Simulation summary

Within hybrid DFT (HSE06), P-4m2 AlGaAs2(100) [zincblende (110)] on P-4m2 InGaAs2(100) [zincblende (110)] (remark: not checked against measurements) is found to have a valence offset (film less substrate) of -0.42 eV and a conduction offset (film less substrate) of 0.76 eV.